Relaxed structures from a DFT study of WF6 adsorbed on bare monoclinic ZrO2(001)

They can include metastable forms and reference structures, such as a clean host or a free molecule. Learned potentials proposed many of the starting structures, and made any amorphous part.

A slab (F6O64WZr32), relaxed in r2SCAN+rVV10 with the first 24 atoms held:
103
Lattice="10.2553 0 0 0 10.4642 0 0 0 31" pbc="T T F"
O 4.068 3.734 5
O 9.196 3.734 5
O 4.068 8.966 5
O 9.196 8.966 5
O 1.314 1.067 5.239
O 6.441 1.067 5.239
O 1.314 6.299 5.239
O 6.441 6.299 5.239
Zr 2.827 5.001 5.897
Zr 7.954 5.001 5.897
Zr 2.827 10.233 5.897
Zr 7.954 10.233 5.897
Zr 0.121 2.426 6.085
Zr 5.249 2.426 6.085
Zr 0.121 7.658 6.085
Zr 5.249 7.658 6.085
O 1.55 3.726 6.686
O 6.678 3.726 6.686
O 1.55 8.959 6.686
O 6.678 8.959 6.686
O 3.697 1.302 6.989
O 8.825 1.302 6.989
O 3.697 6.534 6.989
O 8.825 6.534 6.989
O 3.96 3.994 7.605
O 9.077 3.989 7.621
O 3.956 9.221 7.606
O 9.071 9.218 7.615
O 0.938 1.575 7.957
O 6.064 1.579 7.958
O 0.927 6.814 7.979
O 6.054 6.82 7.974
Zr 2.499 2.833 8.491
Zr 7.612 2.843 8.512
Zr 2.495 8.069 8.499
Zr 7.605 8.08 8.517
Zr 4.817 0.234 8.805
Zr 9.931 0.24 8.796
Zr 4.807 5.473 8.819
Zr 9.936 5.467 8.818
O 1.233 4.182 9.316
O 6.372 4.209 9.341
O 1.214 9.398 9.334
O 6.345 9.407 9.37
O 3.285 1.327 9.723
O 8.406 1.335 9.723
O 3.262 6.561 9.743
O 8.391 6.57 9.755
O 3.638 3.906 10.214
O 3.595 9.116 10.232
O 8.758 3.913 10.268
O 8.719 9.143 10.257
O 0.538 1.038 10.609
O 5.688 1.086 10.602
O 0.498 6.244 10.68
O 5.65 6.304 10.663
Zr 2.06 10.202 11.142
Zr 2.073 4.955 11.158
Zr 7.218 5.021 11.174
Zr 7.204 10.266 11.189
Zr 4.443 2.425 11.451
Zr 9.589 2.405 11.471
Zr 4.335 7.598 11.51
Zr 9.507 7.633 11.482
O 0.948 3.54 11.981
O 6.015 3.646 11.978
O 0.791 8.897 12.005
O 5.802 9.038 12.081
O 2.941 1.248 12.339
O 8.1 1.3 12.36
O 2.889 6.399 12.388
O 7.951 6.564 12.42
O 3.15 9.103 12.933
O 3.308 3.836 12.954
O 8.261 9.224 12.969
O 8.341 4.037 13.051
O 5.397 1.514 13.241
O 0.278 1.476 13.269
O 0.068 6.829 13.318
O 5.248 6.767 13.327
Zr 1.958 2.472 13.835
Zr 6.808 2.836 13.893
Zr 1.571 8.057 13.929
Zr 6.698 8.08 13.856
Zr 4.265 0.05 13.954
Zr 9.19 0.263 14.087
Zr 3.998 5.42 14.149
Zr 8.957 5.675 14.18
F 0.662 4.445 14.295
O 5.626 4.22 14.703
O 0.392 9.42 14.761
O 3.015 1.194 14.932
O 5.622 9.387 14.863
O 7.925 1.494 14.973
O 2.827 6.841 14.96
O 7.768 6.902 15.068
F 0.708 2.513 15.689
O 2.557 4.098 15.688
F 9.197 4.288 15.942
F 0.297 6.176 15.886
W 0.952 4.401 16.349
F 1.697 5.473 17.639
F 0.505 3.441 17.843

A slab (F6O64WZr32), relaxed in r2SCAN+rVV10 with the first 24 atoms held:
103
Lattice="10.2553 0 0 0 10.4642 0 0 0 31" pbc="T T F"
O 4.068 3.734 5
O 9.196 3.734 5
O 4.068 8.966 5
O 9.196 8.966 5
O 1.314 1.067 5.239
O 6.441 1.067 5.239
O 1.314 6.299 5.239
O 6.441 6.299 5.239
Zr 2.827 5.001 5.897
Zr 7.954 5.001 5.897
Zr 2.827 10.233 5.897
Zr 7.954 10.233 5.897
Zr 0.121 2.426 6.085
Zr 5.249 2.426 6.085
Zr 0.121 7.658 6.085
Zr 5.249 7.658 6.085
O 1.55 3.726 6.686
O 6.678 3.726 6.686
O 1.55 8.959 6.686
O 6.678 8.959 6.686
O 3.697 1.302 6.989
O 8.825 1.302 6.989
O 3.697 6.534 6.989
O 8.825 6.534 6.989
O 3.959 3.995 7.6
O 9.081 3.984 7.6
O 3.963 9.221 7.607
O 9.078 9.223 7.602
O 0.924 1.584 7.98
O 6.062 1.577 7.975
O 0.93 6.813 7.967
O 6.056 6.817 7.969
Zr 2.501 2.832 8.487
Zr 7.619 2.842 8.507
Zr 2.507 8.056 8.494
Zr 7.616 8.076 8.507
Zr 4.822 0.225 8.823
Zr 9.937 0.225 8.816
Zr 4.797 5.478 8.811
Zr 9.949 5.453 8.799
O 1.241 4.177 9.324
O 6.352 4.191 9.338
O 1.251 9.42 9.314
O 6.353 9.402 9.373
O 3.27 1.328 9.735
O 8.396 6.538 9.736
O 3.263 6.553 9.717
O 8.374 1.308 9.772
O 3.611 3.901 10.211
O 8.735 3.86 10.21
O 3.646 9.136 10.235
O 8.754 9.117 10.198
O 0.522 6.239 10.637
O 5.67 6.325 10.645
O 0.479 0.991 10.673
O 5.658 1.062 10.657
Zr 2.064 4.972 11.149
Zr 7.234 5.022 11.126
Zr 2.069 10.197 11.141
Zr 7.259 10.273 11.189
Zr 9.454 2.342 11.525
Zr 4.375 2.403 11.453
Zr 9.517 7.619 11.459
Zr 4.496 7.707 11.511
O 0.787 3.604 11.974
O 5.873 3.761 12.008
O 0.878 8.81 11.963
O 6.03 8.971 12.105
O 2.974 6.506 12.332
O 2.878 1.246 12.36
O 7.981 6.552 12.378
O 7.94 1.29 12.498
O 8.302 3.965 12.833
O 8.532 9.095 12.838
O 3.151 3.932 12.914
O 3.231 9.162 12.933
O 0.151 1.441 13.323
O 5.235 1.596 13.287
O 0.2 6.661 13.283
O 5.358 6.87 13.379
Zr 1.599 2.783 13.841
Zr 6.67 2.959 13.84
Zr 1.784 7.822 13.767
Zr 7.027 7.979 13.888
Zr 3.936 0.326 14.029
Zr 4.088 5.467 13.999
Zr 9.214 5.312 14.114
Zr 9.505 10.341 14.23
O 0.542 4.179 14.714
O 5.471 4.224 14.717
O 0.759 9.262 14.732
F 5.336 9.381 14.743
O 2.738 1.506 14.98
O 2.837 6.628 14.978
O 7.994 6.635 14.966
F 7.882 9.418 15.225
F 8.139 3.75 15.401
O 6.884 1.652 15.482
F 9.392 1.102 15.859
W 7.795 2.251 16.932
F 9.363 3.079 17.481
O 6.643 3.188 17.725
F 7.815 0.778 18.014
